First-principles data

[PBEsol on rescaled r2SCAN geometries] tetragonal iridium(IV) oxide (IrO2) (space group P42/mnm, #136), nitrogen trapped by the oxygen vacancy (remark: not checked against measurements): log10 of the vacancy concentration per host atom required to trap 50% of the N at 100 °C = -73.5, log10 of the vacancy concentration per host atom required to trap 50% of the N at 400 °C = -40.7, log10 of the vacancy concentration per host atom required to trap 50% of the N at 800 °C = -25.5